Computed values

According to ωB97M-V/C-PCM//B3LYP-D4, acid-mediated (H3O⁺) hydrolytic rupture of the Ge–O bond in the oxidized-SiGe model compound GeF3-OSiH3 in water (3 further explicit waters, etchant at 1 mol/L) (remark: this method missed its lab check) has a G(reactant complex) − G(separated reactants) at 25 °C of 57.7 kJ mol⁻¹ and a free energy of the product complex with respect to the isolated reactants at 25 °C of 5.7 kJ mol⁻¹.
According to PBE0-D3(BJ)/SMD//B3LYP-D4, the aqueous cleavage of the Si-O bond of SiH2(SiH3)-OH (a cluster model of silicon) by HF with H3O⁺ (3 further explicit waters, etchant at 1 mol/L, its parts already together, associative path) (remark: this method missed its lab check) has a G(reactant complex) − G(separated reactants) at 25 °C of 23.9 kJ mol⁻¹, a Gibbs energy change at 25 °C on going from the separated reactants to transition state 1 (Si-F formation accompanied by 2 H transfers) of 46.8 kJ mol⁻¹, a relative Gibbs energy of the intermediate adduct (25 °C, separated reactants taken as zero) of 17.6 kJ mol⁻¹ and a free energy of the product complex with respect to the isolated reactants at 25 °C of 6.6 kJ mol⁻¹.
At the PBE0-D3(BJ)/SMD//B3LYP-D4 level, Si-N bond breaking in silicon nitride (modeled by the cluster Si(NHSiH3)3-NH2) by an aqueous F⁻/NH4⁺ etchant (3 further explicit waters, etchant at 1 mol/L, its parts already together, associative path) (remark: this method missed its lab check) shows a G(reactant complex) − G(separated reactants) at 25 °C of 22.5 kJ mol⁻¹, a G_rel of the 1st TS (forming Si–F bond, 25 °C, zero at separated reactants) of 49.2 kJ mol⁻¹, a relative Gibbs energy of the intermediate adduct (25 °C, separated reactants taken as zero) of -7.0 kJ mol⁻¹, a ΔG_TS2 relative to the free reactants (Si-N breaking, T = 25 °C) of 14.8 kJ mol⁻¹ and a free energy of the product complex with respect to the isolated reactants at 25 °C of -14.7 kJ mol⁻¹.
At the PBE0-D3(BJ)/SMD//B3LYP-D4 level, the aqueous cleavage of the Si-O bond of Si(OSi(OH)3)F2-OSi(OH)3 (a cluster model of SiO2) by water (3 further explicit waters, in pure water, associative path) (remark: this method missed its lab check) shows a G(reactant complex) − G(separated reactants) at 25 °C of -8.6 kJ mol⁻¹, a G_rel of the 1st TS (forming Si–O bond, 25 °C, zero at separated reactants) of 20.4 kJ mol⁻¹, a ΔG of the first intermediate (adduct) vs. separated reactants at 25 °C of 20.8 kJ mol⁻¹, a G_rel of intermediate 2 (adduct, 25 °C, reference: reactants at infinite separation) of 27.0 kJ mol⁻¹, a G(TS3, Si-O breaking + H transfer) − G(separated reactants) at 25 °C of 35.3 kJ mol⁻¹ and a free energy of the product complex with respect to the isolated reactants at 25 °C of 3.2 kJ mol⁻¹.
According to ωB97M-V/C-PCM//B3LYP-D4, acid hydrolysis of the Ga–As bond in the GaAs cluster model Ga(OH)2(H2O)-AsH2 by aqueous H3O⁺ (3 further explicit waters, etchant at 1 mol/L, hydrolysis) (remark: this method missed its lab check; includes the metal's uptake of water; the metal may hold too few waters) has a G(reactant complex) − G(separated reactants) at 25 °C of -17.2 kJ mol⁻¹, a TS1 Gibbs energy minus the sum of the isolated reactant Gibbs energies (H transfer, T = 25 °C) of 67.0 kJ mol⁻¹, a ΔG of INT relative to isolated reactants at 25 °C (bond uncleaved, no new non-water ligand on the metal) of 31.6 kJ mol⁻¹ and a free energy of the product complex with respect to the isolated reactants at 25 °C of 10.2 kJ mol⁻¹.
At the LC-ωPBE-D3(BJ)/SMD//B3LYP-D4 level, the aqueous cleavage of the In-O bond of InF2(H2O)-OIn(OH)2(H2O) (a cluster model of In2O3) by HF (3 further explicit waters, etchant at 1 mol/L, a path on which the metal first binds the new group) (remark: this method missed its lab check; includes the metal's uptake of water; the metal may hold too few waters; forms with a further bridge, which can be much lower, were left out) shows a G(reactant complex) − G(separated reactants) at 25 °C of -57.4 kJ mol⁻¹, a G_rel of the 1st TS (forming In–F bond, 25 °C, zero at separated reactants) of -40.5 kJ mol⁻¹, a free energy at 25 °C of the intermediate with the bond unbroken and a new non-aqua ligand on the metal centre, relative to the isolated reactants of -92.5 kJ mol⁻¹, a Gibbs free energy of TS2 (In–O bond cleavage with H transfer) relative to the separated reactants at 25 °C of -44.4 kJ mol⁻¹ and a free energy of the product complex with respect to the isolated reactants at 25 °C of -53.3 kJ mol⁻¹.
At the r2SCAN-D4/SMD//B3LYP-D4 level, Ge-Si bond breaking by H2O in the water-solvated GeH(SiH3)F-SiH3 cluster model of SiGe (3 further explicit waters, in pure water, associative path) (remark: this method missed its lab check) shows a G(reactant complex) − G(separated reactants) at 25 °C of 17.7 kJ mol⁻¹, a ΔG of the first intermediate (adduct) vs. separated reactants at 25 °C of 13.9 kJ mol⁻¹, a Gibbs free energy of TS2 (Ge–Si bond cleavage with H transfer) relative to the separated reactants at 25 °C of 150.4 kJ mol⁻¹, a free energy of intermediate 2, with the bond cleaved and a new group on the centre, relative to the isolated reactants at 25 °C of 147.2 kJ mol⁻¹, a Gibbs free energy change at 25 °C from the separated reactants to the third transition state (2 H transfers) of 138.3 kJ mol⁻¹ and a free energy of the product complex with respect to the isolated reactants at 25 °C of -2.1 kJ mol⁻¹.
According to ωB97M-V/SMD//B3LYP-D4, the aqueous cleavage of the Si-O bond of Si(CH3)-O at a corner of the cage Si4O6, whose other corners bear H (a cluster model of a low-k organosilicate) by water (helped by H3PO4) (3 further explicit waters, etchant at 1 mol/L, direct path with no adduct) (remark: this method missed its lab check) has a G(reactant complex) − G(separated reactants) at 25 °C of 26.3 kJ mol⁻¹, a free energy of activation (ΔG‡) measured from the separate reactants for replacing one Si-O bond by a new Si-O bond with 4 hydrogen transfers at 25 °C of 76.5 kJ mol⁻¹ and a free energy of the product complex with respect to the isolated reactants at 25 °C of -35.1 kJ mol⁻¹.
According to ωB97M-V/C-PCM//B3LYP-D4, Si(OSiH3)3–CH3 + H3O⁺(aq) (Si–C acid hydrolysis, low-k OSG cluster model) (3 further explicit waters, etchant at 1 mol/L, direct path with no adduct) (remark: this method missed its lab check; probably too high, as the hydronium must stay beside the bond) has a G(reactant complex) − G(separated reactants) at 25 °C of 46.4 kJ mol⁻¹, a Gibbs energy of the transition state relative to the separated reactants (Si-O forms, Si-C breaks and 3 H transfers, 25 °C) of 197.9 kJ/mol and a free energy of the product complex with respect to the isolated reactants at 25 °C of -35.3 kJ mol⁻¹.
According to ωB97M-V/SMD//B3LYP-D4, the aqueous Si-Si bond oxidation reaction Si(SiH3)F2-SiH3 + Br2 (cluster model of silicon) (3 further explicit waters, etchant at 1 mol/L, one-step oxidation) (remark: this method missed its lab check) has a G(reactant complex) − G(separated reactants) at 25 °C of 23.0 kJ mol⁻¹, a Gibbs energy of the transition state relative to the separated reactants (Si-O forms, Si-Br forms, Si-Si breaks, Br-Br breaks and H transfer, 25 °C) of 76.9 kJ/mol and a free energy of the product complex with respect to the isolated reactants at 25 °C of -327.2 kJ mol⁻¹.
At the ωB97M-V/SMD//B3LYP-D4 level, the cleavage of the Y–O bond by HCl in water for the Y(OH)2(H2O)-OY(OH)2(H2O) cluster model of Y2O3 (3 further explicit waters, etchant at 1 mol/L, its parts already together, a path on which the metal first binds the new group) (remark: this method missed its lab check; includes the metal's uptake of water; the metal may hold too few waters; forms with a further bridge, which can be much lower, were left out) shows a G(reactant complex) − G(separated reactants) at 25 °C of -140.9 kJ mol⁻¹, a G_rel of the 1st TS (forming Y–Cl bond, 25 °C, zero at separated reactants) of -121.5 kJ mol⁻¹, a free energy at 25 °C of the intermediate with the bond unbroken and a new non-aqua ligand on the metal centre, relative to the isolated reactants of -132.7 kJ mol⁻¹, a ΔG_TS2 relative to the free reactants (Y-O breaking, T = 25 °C) of -85.5 kJ mol⁻¹ and a free energy of the product complex with respect to the isolated reactants at 25 °C of -94.4 kJ mol⁻¹.
At the PBE0-D3(BJ)/SMD//B3LYP-D4 level, the aqueous cleavage of the Y-O bond of YCl2(H2O)-OY(OH)2(H2O) (a cluster model of Y2O3) by HF (3 further explicit waters, etchant at 1 mol/L, a path on which the metal first binds the new group) (remark: this method missed its lab check; includes the metal's uptake of water; the metal may hold too few waters; forms with a further bridge, which can be much lower, were left out) shows a G(reactant complex) − G(separated reactants) at 25 °C of -95.4 kJ mol⁻¹, a G_rel of the 1st TS (forming Y–F bond, 25 °C, zero at separated reactants) of -70.8 kJ mol⁻¹, a relative Gibbs energy of intermediate 1 (bond intact, new group other than H2O on the metal center, 25 °C, separated reactants = 0) of -112.7 kJ mol⁻¹, a free energy of the second transition state (2 hydrogen transfers) with respect to the isolated reactants at 25 °C of -82.4 kJ mol⁻¹, a ΔG(separated reactants → Int2) at 25 °C, with the bond still intact and a new ligand other than water on the metal of -76.3 kJ mol⁻¹ and a G(TS3, Y-O breaking) − ΣG(isolated reactants) at 25 °C of -77.0 kJ mol⁻¹.
According to r2SCAN-D4/SMD//B3LYP-D4, the aqueous cleavage of the Si-N bond of SiF3-NHSiH3 (a cluster model of silicon nitride) by H2F3⁻ (3 further explicit waters, etchant at 1 mol/L, associative path) (remark: this method missed its lab check) has a G(reactant complex) − G(separated reactants) at 25 °C of 16.7 kJ mol⁻¹, a ΔG_TS1 referenced to the separate reactants (Si–F bond making and H transfer, T = 25 °C) of 22.4 kJ mol⁻¹, a ΔG of the first intermediate (adduct) vs. separated reactants at 25 °C of -27.8 kJ mol⁻¹, a ΔG of TS2 vs. separated reactants (H transfer, 25 °C) of -15.0 kJ mol⁻¹, a G_rel of intermediate 2 (adduct, 25 °C, reference: reactants at infinite separation) of -28.2 kJ mol⁻¹ and a ΔG‡ for Si-O bond formation via TS3 measured from the separated reactants at 25 °C of -15.1 kJ mol⁻¹.
According to ωB97M-V/SMD//B3LYP-D4, Ge–H bond cleavage in GeH3-H by F⁻ in aqueous solution (3 further explicit waters, etchant at 1 mol/L, direct path with no adduct) (remark: this method missed its lab check) has a G(reactant complex) − G(separated reactants) at 25 °C of 29.9 kJ mol⁻¹, a Gibbs free energy of activation for Ge–F bond formation, Ge–H bond cleavage and H transfer at 25 °C relative to the separated reactants of 170.6 kJ mol⁻¹ and a free energy of the product complex with respect to the isolated reactants at 25 °C of 40.3 kJ mol⁻¹.
According to PBE0-D3(BJ)/SMD//B3LYP-D4, the aqueous cleavage of the Sn-O bond of Sn(OH)3-OSn(OH)3 (a cluster model of SnO2) by OH⁻ (2 further explicit waters, etchant at 1 mol/L, hydrolysis) (remark: this method missed its lab check; includes the metal's uptake of water; the metal may hold too few waters; forms with a further bridge, which can be much lower, were left out) has a G(reactant complex) − G(separated reactants) at 25 °C of -119.4 kJ mol⁻¹, a G(TS) − ΣG(isolated reactants) for Sn–O bond cleavage at 25 °C of -76.6 kJ mol⁻¹ and a free energy of the product complex with respect to the isolated reactants at 25 °C of -89.8 kJ mol⁻¹.
At the ωB97M-V/C-PCM//B3LYP-D4 level, HF attack on the germanium model cluster Ge(GeH3)F2-GeH3 with Ge–Ge bond rupture in aqueous solution (3 further explicit waters, etchant at 1 mol/L, direct path with no adduct) (remark: this method missed its lab check) shows a G(reactant complex) − G(separated reactants) at 25 °C of 35.7 kJ mol⁻¹, a free energy at 25 °C of the bond-cleaved intermediate with a new group on the centre, relative to the isolated reactants of 155.9 kJ mol⁻¹, a free energy of the second transition state (2 hydrogen transfers) with respect to the isolated reactants at 25 °C of 167.3 kJ mol⁻¹ and a free energy of the product complex with respect to the isolated reactants at 25 °C of 12.9 kJ mol⁻¹.
At the r2SCAN-D4/SMD//B3LYP-D4 level, the aqueous cleavage of the Ge-O bond of Ge(OH)3-OSiH3 (a cluster model of SiGe's oxide) by HF with H3O⁺ (3 further explicit waters, etchant at 1 mol/L, its parts already together, associative path) (remark: this method missed its lab check) shows a G(reactant complex) − G(separated reactants) at 25 °C of 21.9 kJ mol⁻¹, a ΔG_TS1 referenced to the separate reactants (Ge–F bond making and H transfer, T = 25 °C) of 33.7 kJ mol⁻¹, a ΔG of the first intermediate (adduct) vs. separated reactants at 25 °C of 22.3 kJ mol⁻¹, a G_rel of intermediate 2 (adduct, 25 °C, reference: reactants at infinite separation) of 15.6 kJ mol⁻¹, a G(TS3, Ge-O breaking) − ΣG(isolated reactants) at 25 °C of 26.8 kJ mol⁻¹ and a free energy of the product complex with respect to the isolated reactants at 25 °C of 22.5 kJ mol⁻¹.
At the PBE0-D3(BJ)/SMD//B3LYP-D4 level, the aqueous cleavage of the Zn-O bond of Zn(OH)(H2O)2-OZn(OH)(H2O)2 (a cluster model of an oxide of In, Ga, Zn or Sn, such as IGZO or ITO) by HBr (3 further explicit waters, etchant at 1 mol/L, its parts already together, a path on which the metal first binds the new group) (remark: this method missed its lab check; includes the metal's uptake of water; the metal may hold too few waters; forms with a further bridge, which can be much lower, were left out) shows a G(reactant complex) − G(separated reactants) at 25 °C of -65.8 kJ mol⁻¹, a G(TS1) − G(separated reactants) for Zn-Br formation and Zn-O cleavage at 25 °C of -46.1 kJ mol⁻¹, a free energy at 25 °C of the intermediate with the bond unbroken and a new non-aqua ligand on the metal centre, relative to the isolated reactants of -92.4 kJ mol⁻¹, a Gibbs energy of the second transition state relative to the separated reactants (Zn-O forms and Zn-O breaks, 25 °C) of -53.2 kJ/mol and a free energy of the product complex with respect to the isolated reactants at 25 °C of -81.9 kJ mol⁻¹.
According to ωB97M-V/SMD//B3LYP-D4, the wet-etch step in which aqueous OH⁻ breaks the Si-O bond of the SiO2 cluster model SiF3-OSi(OH)3 (3 further explicit waters, etchant at 1 mol/L, associative path) (remark: this method missed its lab check) has a G(reactant complex) − G(separated reactants) at 25 °C of -23.6 kJ mol⁻¹, a ΔG of the first intermediate (adduct) vs. separated reactants at 25 °C of -90.8 kJ mol⁻¹, a ΔG_TS2 relative to the free reactants (Si-O bond forming, T = 25 °C) of -52.2 kJ mol⁻¹, a G_rel of intermediate 2 (adduct, 25 °C, reference: reactants at infinite separation) of -61.1 kJ mol⁻¹, a TS3 free energy relative to infinitely separated reactants (Si–O scission with 3 H transfers, T = 25 °C) of -20.9 kJ mol⁻¹ and a free energy of the product complex with respect to the isolated reactants at 25 °C of -80.7 kJ mol⁻¹.
According to ωB97M-V/C-PCM//B3LYP-D4, Si–O bond cleavage by H3PO4 in the low-k organosilicate cluster model Si(CH3)2(OH)-OSi(OH)3 in aqueous solution (3 further explicit waters, etchant at 1 mol/L, direct path with no adduct) (remark: this method missed its lab check; a structure keeps a stray imaginary mode) has a G(reactant complex) − G(separated reactants) at 25 °C of 1.0 kJ mol⁻¹.
According to ωB97M-V/C-PCM//B3LYP-D4, the ZrF3-NHZr(OH)3 + HF reaction in water (Zr–N cleavage, cluster model of an oxidized Zr nitride surface) (3 further explicit waters, etchant at 1 mol/L, a path on which the metal first binds the new group) (remark: this method missed its lab check; includes the metal's uptake of water; the metal may hold too few waters; forms with a further bridge, which can be much lower, were left out) has a G(reactant complex) − G(separated reactants) at 25 °C of -175.2 kJ mol⁻¹, a G_rel of the 1st TS (forming Zr–F bond, 25 °C, zero at separated reactants) of -153.9 kJ mol⁻¹, a free energy at 25 °C of the intermediate with the bond unbroken and a new non-aqua ligand on the metal centre, relative to the isolated reactants of -257.4 kJ mol⁻¹, a ΔG_TS2 relative to the free reactants (Zr-N breaking, T = 25 °C) of -188.0 kJ mol⁻¹ and a free energy of the product complex with respect to the isolated reactants at 25 °C of -279.0 kJ mol⁻¹.
According to PBE0-D3(BJ)/SMD//B3LYP-D4, the aqueous cleavage of the Si-O bond of Si(OSiH3)2(SiH3)-OSiH3 (a cluster model of silicon's native oxide) by acid hydrolysis with H3O⁺ (3 further explicit waters, etchant at 1 mol/L, associative path) (remark: this method missed its lab check; probably too high, as the hydronium must stay beside the bond) has a G(reactant complex) − G(separated reactants) at 25 °C of 42.4 kJ mol⁻¹, a relative Gibbs energy of the intermediate adduct (25 °C, separated reactants taken as zero) of 96.5 kJ mol⁻¹, a Gibbs free energy of TS2 (Si–O bond cleavage with H transfer) relative to the separated reactants at 25 °C of 98.4 kJ mol⁻¹ and a free energy of the product complex with respect to the isolated reactants at 25 °C of 49.0 kJ mol⁻¹.
According to r2SCAN-D4/SMD//B3LYP-D4, acid hydrolysis of the Hf–O bond in the HfO2 cluster model Hf(OH)3-OHf(OH)3 by aqueous H3O⁺ (3 further explicit waters, etchant at 1 mol/L, hydrolysis) (remark: this method missed its lab check; includes the metal's uptake of water; the metal may hold too few waters; forms with a further bridge, which can be much lower, were left out) has a G(reactant complex) − G(separated reactants) at 25 °C of -124.1 kJ mol⁻¹, a G(TS) − ΣG(isolated reactants) for Hf–O bond cleavage at 25 °C of -62.9 kJ mol⁻¹ and a free energy of the product complex with respect to the isolated reactants at 25 °C of -82.0 kJ mol⁻¹.
According to PBE0-D3(BJ)/SMD//B3LYP-D4, the aqueous cleavage of the Hf-O bond of Hf(OH)3-OZr(OH)3 (a cluster model of doped or mixed HfO2) by acid hydrolysis with H3O⁺ (3 further explicit waters, etchant at 1 mol/L, hydrolysis) (remark: this method missed its lab check; includes the metal's uptake of water; the metal may hold too few waters; forms with a further bridge, which can be much lower, were left out) has a G(reactant complex) − G(separated reactants) at 25 °C of -74.5 kJ mol⁻¹, a G(TS) − ΣG(isolated reactants) for Hf–O bond cleavage at 25 °C of -25.7 kJ mol⁻¹ and a free energy of the product complex with respect to the isolated reactants at 25 °C of -60.2 kJ mol⁻¹.